Simulation summary

compound; symmetry; functional; closest Pd–Ga contact distance [Å]; closest Au–Ga contact distance [Å]; closest Ba–Ga contact distance [Å]
BaPdAuGa2; P4/nmm; r2SCAN; 2.61; 2.67; 3.45